{"formula": "CuPt", "sg": "P4/mmm, no. 123", "xc": "GGA-PBE", "remark": "doubtful", "DOS within ~0.2 eV of E_F [states/eV per atom]": 0.895}
{"formula": "SrAgAs", "sg": "P63/mmc", "case": "+1.2% uniaxial strain along [1-100]", "xc": "WC", "calculated bandgap energy [eV]": 0.00}
{"formula": "GdRu₂", "sg": "Fd3̄m, no. 227", "case": "fixed GdFe₂ cell", "xc": "GGA-PBEsol", "largest on-site spin moment [Bohr magnetons]": 6.765}
{"formula": "GeSb₂Te₄ (GST124)", "case": "isolated sheet", "xc": "HSE06", "IP [eV]": 5.08}
{"formula": "Sc5Nb", "sg": "Pmm2", "xc": "PET-OMAD-S (machine-learned potential)", "ΔH_f [eV atom⁻¹]": 0.07}
{"formula": "SnWO5", "sg": "Pm", "xc": "r²SCAN", "remark": "doubtful: it includes the strain energy of another functional's geometry", "ΔH_f [eV atom⁻¹]": -1.95}
{"formula": "NbP (niobium phosphide)", "sg": "I4₁md, no. 109", "case": "biaxially strained by -3% in the (001) plane, cell otherwise fixed", "xc": "GGA-PBE", "mean nearest-neighbour (NN) spacing [angstrom]": 2.487, "smallest first-neighbour distance of phosphorus [angstrom]": 2.487, "longest P bond length in the first coordination shell [angstrom]": 2.494}
{"formula": "SiWO₄", "sg": "Cmmm, no. 65", "xc": "r2SCAN+D3(BJ)", "DOS within ~0.2 eV of E_F [states/eV per atom]": 0.173}